Computed values

With r2SCAN+U, we obtain for Mg2Ni(SeO3)2Cl2 (space group C2/m) a formation enthalpy of -1.63 eV per atom.
With r2SCAN, we obtain for Pt3AgZn4 (space group Pmmm) a ratio of absorption cross-section to particle volume for a small sphere suspended in water at wavelengths of 400 to 700 nm of 24 μm²/μm³ and a ratio of absorption cross-section to particle volume for a small sphere suspended in water at wavelengths of 700 to 1350 nm of 4.5 μm²/μm³.
When WO3 (P21/c) is measured, the refractive index is 2.5 (single crystal, 298 K, mean of principal indices, modified Chaulnes method). Calculations on WO3 (space group P63/mcm) with r2SCAN shifted to the HSE06 gap yield a refractive index for 589 nm light polarised normal to the c axis of 2.26 and a n (E ∥ c, λ = 589 nm) of 2.43.
Calculations on Sc2BiSe (scandium bismuth selenide) (space group R-3m, #166) with r2SCAN yield a real part of the dielectric constant at a wavelength of 633 nm of 6.1 and an imaginary part of the dielectric function at 633 nm of 11.
With r2SCAN, we obtain for CaIr2GeSi (space group I4mm, #107) an average QTAIM charge of Ca of 1.43 e, an average QTAIM charge of Ir of -1.25 e, an average QTAIM charge of Ge of 0.03 e and an average QTAIM charge of Si of 1.05 e.
With r2SCAN+rVV10, we obtain for RhGeS3 (space group C2/m) a Rh-site Vzz of 2.60 ×10²¹ V/m², an EFG asymmetry (Rh) of 0.82, a Ge-site Vzz of -3.04 ×10²¹ V/m², an EFG asymmetry (Ge) of 0.07, a modulus of the germanium nuclear quadrupole coupling e²Qq/h of 14.4 MHz and a highest ν_NQR(Ge) of 2.40 MHz.
Calculations on CaPd2Pt3 intermetallic (space group P6/mmm, #191) with r2SCAN yield an imaginary dielectric function ε2 (interband only) at 0.5 eV of 96, an imaginary dielectric function ε2 (interband only) at 0.75 eV of 34, an imaginary dielectric function ε2 (interband only) at 1 eV of 52, an imaginary dielectric function ε2 (interband only) at 1.25 eV of 35, an imaginary dielectric function ε2 (interband only) at 1.5 eV of 31 and an imaginary dielectric function ε2 (interband only) at 2 eV of 20.
Calculations on CsTlCuF6 (cesium thallium copper fluoride) (space group Imma, #74) with r2SCAN yield an atomic volume of 17.7 Å³/atom.
Calculations on MgCdGe2O6 (space group C2/c) with r2SCAN + spin-orbit coupling yield a valence-band spin splitting Δv of 0.00 meV, a k-linear spin-splitting coefficient of the valence band of 0.00 eV Å, a conduction band spin-splitting energy of 0.00 meV and a k-linear conduction-band spin-splitting coefficient of 0.00 eV Å.
Calculations on Cs2AgErCl6 (cesium silver erbium chloride) (space group Fm-3m, #225) with r2SCAN+rVV10 yield a Cs-site Vzz of 0.00 ×10²¹ V/m², an Ag-site Vzz of 0.00 ×10²¹ V/m², an Er-site Vzz of 0.00 ×10²¹ V/m², a Cl-site Vzz of 5.77 ×10²¹ V/m², an EFG asymmetry (Cl) of 0.00 and a modulus of the chlorine nuclear quadrupole coupling e²Qq/h of 11.4 MHz.
With r2SCAN, we obtain for TiTaNbRh intermetallic (space group P4mm, #99) a Rh-site Vzz of -9.80 ×10²¹ V/m² and an EFG asymmetry (Rh) of 0.00.
With r2SCAN, we obtain for Ti3Rh2Zn3 intermetallic (space group P-62m, #189) a NN Ti–Rh separation of 2.56 Å and a nearest-neighbour Zn–Zn distance of 2.67 Å.